Relaxed structures from a DFT study of TiO(CH3CH(CH3)O)2 adsorbed on N/Ti-terminated TiN(100)

They can include metastable forms and reference structures, such as a clean host or a free molecule. Learned potentials proposed many of the starting structures, and made any amorphous part.

A slab (C6H14N60O3Ti61), relaxed in rev-vdW-DF2 with the first 60 atoms held:
144
Lattice="12.3329 0 0 -5.8037 10.882 0 0 0 25" pbc="T T F"
N 0.01 0 6
Ti 7.627 0.363 6
N 2.912 0.726 6
Ti 10.529 1.088 6
N 5.814 1.451 6
Ti 1.098 1.814 6
N 8.716 2.176 6
Ti 4 2.539 6
N -0.715 2.902 6
Ti 6.902 3.265 6
N 2.186 3.627 6
Ti 9.804 3.99 6
N 5.088 4.353 6
Ti 0.373 4.715 6
N 7.99 5.078 6
Ti 3.275 5.441 6
N -1.441 5.804 6
Ti 6.177 6.167 6
N 1.461 6.529 6
Ti -3.255 6.892 6
N 4.363 7.255 6
Ti -0.353 7.617 6
N 7.265 7.98 6
Ti 2.549 8.343 6
N -2.166 8.706 6
Ti 5.451 9.068 6
N 0.736 9.431 6
Ti -3.98 9.794 6
N 3.637 10.156 6
Ti -1.078 10.519 6
Ti 0.01 0 8.115
N 7.627 0.363 8.115
Ti 2.912 0.726 8.115
N 10.529 1.088 8.115
Ti 5.814 1.451 8.115
N 1.098 1.814 8.115
Ti 8.716 2.176 8.115
N 4 2.539 8.115
Ti -0.715 2.902 8.115
N 6.902 3.265 8.115
Ti 2.186 3.627 8.115
N 9.804 3.99 8.115
Ti 5.088 4.353 8.115
N 0.373 4.715 8.115
Ti 7.99 5.078 8.115
N 3.275 5.441 8.115
Ti -1.441 5.804 8.115
N 6.177 6.167 8.115
Ti 1.461 6.529 8.115
N -3.255 6.892 8.115
Ti 4.363 7.255 8.115
N -0.353 7.617 8.115
Ti 7.265 7.98 8.115
N 2.549 8.343 8.115
Ti -2.166 8.706 8.115
N 5.451 9.068 8.115
Ti 0.736 9.431 8.115
N -3.98 9.794 8.115
Ti 3.637 10.156 8.115
N -1.078 10.519 8.115
Ti 7.609 0.375 10.219
Ti 10.524 1.093 10.215
Ti 1.114 1.804 10.219
N 8.714 2.179 10.241
Ti 4.011 2.511 10.228
N -0.715 2.901 10.242
Ti 6.89 3.239 10.24
N 2.189 3.628 10.245
Ti 9.797 3.994 10.219
N 5.089 4.346 10.247
Ti 0.366 4.718 10.215
N 7.988 5.08 10.249
Ti 3.281 5.442 10.216
N -1.444 5.804 10.241
Ti 6.178 6.165 10.215
N 1.459 6.529 10.241
Ti -3.238 6.915 10.24
N 4.367 7.252 10.241
Ti -0.372 7.628 10.219
N 7.271 7.983 10.247
Ti 2.554 8.34 10.215
Ti 5.453 9.062 10.216
Ti -3.95 9.797 10.228
N 3.636 10.158 10.241
N -5.793 10.879 10.245
N 2.906 0.729 10.259
N 5.812 1.445 10.265
N -2.162 8.71 10.265
N 0.732 9.433 10.251
Ti -1.096 10.53 10.37
Ti 8.733 2.175 12.235
Ti -0.714 2.901 12.233
Ti 2.183 3.652 12.232
Ti 5.082 4.366 12.236
Ti 7.989 5.079 12.236
Ti -1.432 5.789 12.235
Ti 1.463 6.513 12.23
Ti 4.362 7.255 12.236
Ti 7.25 7.98 12.236
Ti 0.812 9.385 12.24
Ti 3.652 10.162 12.23
Ti 6.516 10.873 12.232
N 3.998 2.574 12.344
N -4.012 9.779 12.344
N 7.654 0.349 12.359
Ti 2.81 0.786 12.39
N 10.528 1.089 12.391
Ti 5.868 1.488 12.388
N 1.06 1.837 12.364
N 6.914 3.282 12.396
N 9.804 3.99 12.39
N 0.372 4.717 12.391
N 3.277 5.442 12.39
N 6.174 6.168 12.388
N -3.264 6.873 12.396
N -0.329 7.6 12.359
N 2.559 8.337 12.391
Ti -2.174 8.64 12.388
N 5.451 9.066 12.39
N -1.078 10.519 12.445
O 2.955 0.701 14.388
Ti -1.36 10.688 14.352
O 5.837 1.179 14.555
O -1.92 8.813 14.555
H 7.98 2.761 14.871
H -2.312 6.179 14.873
H 5.545 3.132 15.14
H -3.784 8.156 15.132
C 5.996 2.2 15.544
C -2.752 8.196 15.541
C 7.479 2.435 15.796
C -2.264 6.776 15.798
H 7.958 1.509 16.15
H -1.223 6.789 16.156
H 4.177 1.67 16.604
H 7.629 3.222 16.552
H -2.892 6.276 16.552
H -3.144 10.052 16.596
C 5.248 1.811 16.814
C -2.765 9.041 16.81
H 5.665 0.877 17.229
H -1.747 9.113 17.229
H 5.343 2.592 17.583
H -3.413 8.591 17.577

A slab (C6H14N60O3Ti61), relaxed in rev-vdW-DF2 with the first 60 atoms held:
144
Lattice="12.3329 0 0 -5.8037 10.882 0 0 0 25" pbc="T T F"
N 0.01 0 6
Ti 7.627 0.363 6
N 2.912 0.726 6
Ti 10.529 1.088 6
N 5.814 1.451 6
Ti 1.098 1.814 6
N 8.716 2.176 6
Ti 4 2.539 6
N -0.715 2.902 6
Ti 6.902 3.265 6
N 2.186 3.627 6
Ti 9.804 3.99 6
N 5.088 4.353 6
Ti 0.373 4.715 6
N 7.99 5.078 6
Ti 3.275 5.441 6
N -1.441 5.804 6
Ti 6.177 6.167 6
N 1.461 6.529 6
Ti -3.255 6.892 6
N 4.363 7.255 6
Ti -0.353 7.617 6
N 7.265 7.98 6
Ti 2.549 8.343 6
N -2.166 8.706 6
Ti 5.451 9.068 6
N 0.736 9.431 6
Ti -3.98 9.794 6
N 3.637 10.156 6
Ti -1.078 10.519 6
Ti 0.01 0 8.115
N 7.627 0.363 8.115
Ti 2.912 0.726 8.115
N 10.529 1.088 8.115
Ti 5.814 1.451 8.115
N 1.098 1.814 8.115
Ti 8.716 2.176 8.115
N 4 2.539 8.115
Ti -0.715 2.902 8.115
N 6.902 3.265 8.115
Ti 2.186 3.627 8.115
N 9.804 3.99 8.115
Ti 5.088 4.353 8.115
N 0.373 4.715 8.115
Ti 7.99 5.078 8.115
N 3.275 5.441 8.115
Ti -1.441 5.804 8.115
N 6.177 6.167 8.115
Ti 1.461 6.529 8.115
N -3.255 6.892 8.115
Ti 4.363 7.255 8.115
N -0.353 7.617 8.115
Ti 7.265 7.98 8.115
N 2.549 8.343 8.115
Ti -2.166 8.706 8.115
N 5.451 9.068 8.115
Ti 0.736 9.431 8.115
N -3.98 9.794 8.115
Ti 3.637 10.156 8.115
N -1.078 10.519 8.115
Ti 7.645 0.354 10.22
N 2.912 0.727 10.243
N 5.815 1.449 10.243
Ti 1.086 1.801 10.22
Ti 3.999 2.545 10.216
Ti 6.9 3.267 10.221
N 2.183 3.626 10.243
Ti 9.805 3.987 10.222
N 5.085 4.356 10.242
Ti 0.369 4.712 10.222
N 7.99 5.08 10.241
Ti 3.273 5.442 10.215
N -1.439 5.804 10.241
Ti 6.176 6.166 10.22
N 1.466 6.534 10.246
Ti -3.249 6.892 10.216
N 4.365 7.259 10.246
Ti -0.35 7.613 10.215
N 7.261 7.982 10.243
Ti 2.561 8.367 10.23
N -2.171 8.708 10.245
Ti 5.441 9.098 10.229
N 0.734 9.43 10.244
Ti -4.001 9.806 10.237
Ti -1.079 10.517 10.215
N 0.013 -0.001 10.253
N 8.719 2.172 10.257
N -0.719 2.894 10.253
N 3.635 10.157 10.272
Ti 10.538 1.06 10.354
Ti 2.929 0.737 12.232
Ti 5.797 1.446 12.23
Ti -0.678 2.97 12.249
Ti 2.206 3.631 12.233
Ti 5.091 4.354 12.236
Ti 7.992 5.093 12.233
Ti -1.449 5.818 12.235
Ti 1.46 6.53 12.236
Ti 4.369 7.239 12.236
Ti 7.268 7.961 12.231
Ti -2.168 8.708 12.236
Ti 0.715 9.432 12.238
N 7.596 0.372 12.346
Ti 8.652 2.219 12.255
N 5.457 9.04 12.334
N 1.118 1.835 12.357
N 4.001 2.544 12.391
N 6.899 3.269 12.394
N 9.802 4.002 12.377
N 0.376 4.724 12.397
N 3.277 5.439 12.385
N 6.176 6.165 12.392
N -3.253 6.893 12.394
N -0.356 7.618 12.386
N 2.53 8.314 12.378
N -3.954 9.781 12.383
Ti 3.575 10.085 12.43
N -1.079 10.521 12.391
Ti -5.726 10.854 12.37
N 10.535 1.104 12.503
Ti 10.541 0.762 14.447
O 3.659 10.266 14.425
O 0.009 0.048 14.485
H 6.823 8.248 14.78
H 9.293 4.705 15.014
H 7.492 2.882 15.06
H -3.979 10.192 15.06
O 10.084 2.188 15.508
C -5.005 10.256 15.472
C 6.801 8.846 15.707
H 5.754 8.874 16.047
C 7.785 2.625 16.092
C 9.533 4.46 16.062
H 7.622 1.548 16.242
H -1.737 4.685 16.23
C 9.249 2.984 16.326
H 1.18 1.222 16.537
H 7.413 8.323 16.458
C 0.82 0.205 16.748
H 8.929 5.1 16.723
H 7.13 3.18 16.782
H 12.141 0.28 17.18
H 9.507 2.757 17.381
H -4.324 10.63 17.5

A slab (C6H14N60O3Ti61), relaxed in rev-vdW-DF2 with the first 60 atoms held:
144
Lattice="12.3329 0 0 -5.8037 10.882 0 0 0 25" pbc="T T F"
N 0.01 0 6
Ti 7.627 0.363 6
N 2.912 0.726 6
Ti 10.529 1.088 6
N 5.814 1.451 6
Ti 1.098 1.814 6
N 8.716 2.176 6
Ti 4 2.539 6
N -0.715 2.902 6
Ti 6.902 3.265 6
N 2.186 3.627 6
Ti 9.804 3.99 6
N 5.088 4.353 6
Ti 0.373 4.715 6
N 7.99 5.078 6
Ti 3.275 5.441 6
N -1.441 5.804 6
Ti 6.177 6.167 6
N 1.461 6.529 6
Ti -3.255 6.892 6
N 4.363 7.255 6
Ti -0.353 7.617 6
N 7.265 7.98 6
Ti 2.549 8.343 6
N -2.166 8.706 6
Ti 5.451 9.068 6
N 0.736 9.431 6
Ti -3.98 9.794 6
N 3.637 10.156 6
Ti -1.078 10.519 6
Ti 0.01 0 8.115
N 7.627 0.363 8.115
Ti 2.912 0.726 8.115
N 10.529 1.088 8.115
Ti 5.814 1.451 8.115
N 1.098 1.814 8.115
Ti 8.716 2.176 8.115
N 4 2.539 8.115
Ti -0.715 2.902 8.115
N 6.902 3.265 8.115
Ti 2.186 3.627 8.115
N 9.804 3.99 8.115
Ti 5.088 4.353 8.115
N 0.373 4.715 8.115
Ti 7.99 5.078 8.115
N 3.275 5.441 8.115
Ti -1.441 5.804 8.115
N 6.177 6.167 8.115
Ti 1.461 6.529 8.115
N -3.255 6.892 8.115
Ti 4.363 7.255 8.115
N -0.353 7.617 8.115
Ti 7.265 7.98 8.115
N 2.549 8.343 8.115
Ti -2.166 8.706 8.115
N 5.451 9.068 8.115
Ti 0.736 9.431 8.115
N -3.98 9.794 8.115
Ti 3.637 10.156 8.115
N -1.078 10.519 8.115
Ti 7.61 0.375 10.219
Ti 10.525 1.093 10.215
Ti 1.114 1.803 10.22
N 8.714 2.179 10.241
Ti 4.012 2.511 10.229
N -0.714 2.901 10.242
Ti 6.888 3.239 10.241
N 2.189 3.628 10.244
Ti 9.798 3.994 10.219
N 5.089 4.346 10.244
Ti 0.366 4.718 10.215
N 7.988 5.08 10.248
Ti 3.283 5.441 10.217
N -1.443 5.804 10.24
Ti 6.177 6.164 10.217
N 1.459 6.529 10.242
Ti -3.238 6.915 10.239
N 4.367 7.252 10.241
Ti -0.373 7.629 10.219
N 7.271 7.982 10.248
Ti 2.554 8.339 10.216
Ti 5.453 9.062 10.216
Ti -3.95 9.797 10.228
N 3.637 10.158 10.241
N -5.793 10.879 10.245
N 2.906 0.729 10.261
N 5.812 1.444 10.267
N -2.162 8.711 10.265
N 0.732 9.434 10.251
Ti -1.096 10.532 10.371
Ti 8.734 2.175 12.236
Ti -0.714 2.901 12.232
Ti 2.182 3.653 12.23
Ti 5.081 4.364 12.238
Ti 7.991 5.079 12.233
Ti -1.431 5.789 12.235
Ti 1.463 6.514 12.23
Ti 4.362 7.254 12.236
Ti 7.249 7.979 12.236
Ti 0.812 9.386 12.24
Ti 3.653 10.162 12.229
Ti 6.517 10.873 12.233
N 3.997 2.572 12.338
N -4.012 9.779 12.345
N 7.654 0.35 12.359
Ti 2.812 0.788 12.396
N 10.528 1.088 12.392
Ti 5.867 1.492 12.394
N 1.06 1.837 12.366
N 6.918 3.282 12.389
N 9.805 3.99 12.39
N 0.372 4.717 12.39
N 3.276 5.442 12.391
N 6.175 6.167 12.39
N -3.264 6.873 12.395
N -0.328 7.601 12.358
N 2.559 8.338 12.391
Ti -2.176 8.639 12.387
N 5.451 9.065 12.391
N -1.077 10.52 12.444
O 2.961 0.705 14.395
Ti -1.36 10.68 14.351
O 5.843 1.154 14.569
O -1.917 8.806 14.553
H 5.71 3.948 14.769
H 7.949 2.862 14.893
H -2.385 6.185 14.869
H -3.79 8.206 15.164
H 4.249 3.09 15.375
C 5.306 3.312 15.577
C -2.749 8.21 15.552
C 6.115 2.022 15.676
H 8.171 1.328 15.793
C 7.615 2.277 15.768
C -2.301 6.775 15.795
H -1.254 6.755 16.134
H 5.379 3.887 16.513
H 5.796 1.489 16.597
H -2.93 6.292 16.559
H -3.059 10.076 16.619
H 7.861 2.854 16.672
C -2.709 9.053 16.823
H -1.68 9.087 17.22
H -3.355 8.624 17.603

A slab (C6H14N60O3Ti61), relaxed in rev-vdW-DF2 with the first 60 atoms held:
144
Lattice="12.3329 0 0 -5.8037 10.882 0 0 0 25" pbc="T T F"
N 0.01 0 6
Ti 7.627 0.363 6
N 2.912 0.726 6
Ti 10.529 1.088 6
N 5.814 1.451 6
Ti 1.098 1.814 6
N 8.716 2.176 6
Ti 4 2.539 6
N -0.715 2.902 6
Ti 6.902 3.265 6
N 2.186 3.627 6
Ti 9.804 3.99 6
N 5.088 4.353 6
Ti 0.373 4.715 6
N 7.99 5.078 6
Ti 3.275 5.441 6
N -1.441 5.804 6
Ti 6.177 6.167 6
N 1.461 6.529 6
Ti -3.255 6.892 6
N 4.363 7.255 6
Ti -0.353 7.617 6
N 7.265 7.98 6
Ti 2.549 8.343 6
N -2.166 8.706 6
Ti 5.451 9.068 6
N 0.736 9.431 6
Ti -3.98 9.794 6
N 3.637 10.156 6
Ti -1.078 10.519 6
Ti 0.01 0 8.115
N 7.627 0.363 8.115
Ti 2.912 0.726 8.115
N 10.529 1.088 8.115
Ti 5.814 1.451 8.115
N 1.098 1.814 8.115
Ti 8.716 2.176 8.115
N 4 2.539 8.115
Ti -0.715 2.902 8.115
N 6.902 3.265 8.115
Ti 2.186 3.627 8.115
N 9.804 3.99 8.115
Ti 5.088 4.353 8.115
N 0.373 4.715 8.115
Ti 7.99 5.078 8.115
N 3.275 5.441 8.115
Ti -1.441 5.804 8.115
N 6.177 6.167 8.115
Ti 1.461 6.529 8.115
N -3.255 6.892 8.115
Ti 4.363 7.255 8.115
N -0.353 7.617 8.115
Ti 7.265 7.98 8.115
N 2.549 8.343 8.115
Ti -2.166 8.706 8.115
N 5.451 9.068 8.115
Ti 0.736 9.431 8.115
N -3.98 9.794 8.115
Ti 3.637 10.156 8.115
N -1.078 10.519 8.115
Ti 7.615 0.35 10.222
Ti 10.528 1.094 10.217
Ti 1.096 1.816 10.222
N 8.712 2.175 10.243
Ti 4.001 2.536 10.222
N -0.719 2.905 10.242
Ti 6.898 3.261 10.222
N 2.186 3.629 10.241
Ti 9.803 3.991 10.215
N 5.091 4.353 10.241
Ti 0.371 4.713 10.218
N 7.995 5.083 10.246
Ti 3.28 5.439 10.216
N -1.438 5.808 10.248
Ti 6.18 6.162 10.215
N 1.457 6.531 10.246
Ti -3.242 6.916 10.229
N 4.359 7.256 10.244
Ti -0.362 7.648 10.231
N 7.263 7.979 10.245
Ti 2.529 8.356 10.236
Ti 5.45 9.066 10.216
Ti -3.962 9.785 10.22
N 3.638 10.158 10.241
N -5.793 10.88 10.243
N 2.916 0.721 10.257
N 5.81 1.444 10.253
N -2.168 8.706 10.271
N 0.739 9.43 10.253
Ti -1.069 10.492 10.355
Ti 5.85 1.52 12.249
Ti 8.734 2.18 12.233
Ti -0.713 2.903 12.237
Ti 2.189 3.641 12.234
Ti 5.08 4.367 12.235
Ti 7.99 5.079 12.236
Ti -1.434 5.789 12.238
Ti 1.464 6.508 12.231
Ti 4.361 7.256 12.234
Ti 7.243 7.98 12.237
Ti 3.654 10.167 12.232
Ti 6.522 10.876 12.23
Ti 2.849 0.769 12.255
N -0.342 7.587 12.343
N -4.012 9.803 12.346
N 7.646 0.384 12.359
N 10.53 1.093 12.391
N 1.095 1.818 12.394
N 3.999 2.551 12.377
N 6.905 3.273 12.396
N 9.806 3.988 12.385
N 0.373 4.714 12.392
N 3.277 5.442 12.394
N 6.173 6.167 12.385
N -3.274 6.863 12.377
N 2.575 8.329 12.374
Ti -2.231 8.635 12.424
N 5.449 9.069 12.392
Ti 0.81 9.412 12.368
N -1.073 10.535 12.502
O -2.153 8.816 14.42
Ti -1.07 10.187 14.444
O 0.733 9.47 14.495
H 1.496 7.604 14.914
H 3.364 9.239 14.886
H 3.321 3.212 15.033
H 1.626 1.293 15.052
C 1.366 8.583 15.424
O 4.258 0.741 15.489
C 2.736 9.138 15.786
C 1.935 1.031 16.078
C 3.571 2.966 16.078
H -3.966 10.825 16.204
C 3.376 1.472 16.32
H 4.619 3.252 16.253
H 2.634 10.128 16.256
H -0.501 7.975 16.352
H 3.257 8.465 16.485
C 0.478 8.381 16.646
H 2.928 3.56 16.745
H 1.249 1.531 16.779
H 0.326 9.34 17.17
H 3.646 1.245 17.371
H 0.947 7.681 17.352
